4H-SiC, Sc_Si–Mg_Si pair, ground-state configuration in each charge state
functional: DFT-r2SCAN
remark: the spin is unsure; not checked against measurements
charge-state -1 relaxation volume, Fermi level pinned to the valence band edge: 16.5 Å3
relaxation volume in charge state -1 with the Fermi level at the conduction band minimum: 16.2 Å3
slope of defect formation energy vs. (001) biaxial tensile strain, charge state -1, Fermi level at VBM: -465 meV/%
strain derivative of the defect formation energy for uniaxial stress along [100] (tensile strain positive), charge state -1, E_F at the VBM, minimum over defect orientations: -203 meV/%
formation energy change per unit tensile strain under [100] uniaxial stress, highest value over orientations, q = -1, E_F at the valence band maximum: -153 meV/%

wurtzite GaN (P63mc), Mn on Ga's site next to Sn on Ga's site, in its lowest form at each charge
functional: DFT-HSE06
remark: not checked against measurements
V_rel (q = 0): 10.4 Å3
dE_f/dε for biaxial strain in the (001) plane, tension positive, q = 0: -201 meV/%
rate of change of the formation energy with uniaxial-stress tensile strain along [100], q = 0, lowest value over orientations: -72 meV/%
rate of change of the formation energy with uniaxial-stress tensile strain along [100], q = 0, highest value over orientations: -62 meV/%

monoclinic HfO2 (P21/c), S on O's site next to Sr on Hf's site, in its lowest form at each charge
functional: DD-r2SCAN
remark: not checked against measurements
V_rel (q = 0): 14.5 Å3
dE_f/dε for biaxial strain in the (001) plane, tension positive, q = 0: -405 meV/%
∂E_form/∂ε for [100] uniaxial loading with free lateral relaxation, tensile strain positive, charge 0: -127 meV/%

w-AlN, Zn_Al–Hf_Al pair, ground-state configuration in each charge state
functional: DD-r2SCAN
remark: not checked against measurements
charge-state -1 relaxation volume, Fermi level pinned to the valence band edge: 13.1 Å3
relaxation volume in charge state -1 with the Fermi level at the conduction band minimum: 6.1 Å3
slope of defect formation energy vs. (001) biaxial tensile strain, charge state -1, Fermi level at VBM: -414 meV/%
strain derivative of the defect formation energy for uniaxial stress along [100] (tensile strain positive), charge state -1, E_F at the VBM, minimum over defect orientations: -148 meV/%
formation energy change per unit tensile strain under [100] uniaxial stress, highest value over orientations, q = -1, E_F at the valence band maximum: -146 meV/%

corundum (Al2O3), vanadium on the aluminum site, ground-state configuration in each charge state
functional: DFT-r2SCAN
remark: not checked against measurements
charge-state +1 relaxation volume, Fermi level pinned to the valence band edge: 3.3 Å3
relaxation volume in charge state +1 with the Fermi level at the conduction band minimum: 11.3 Å3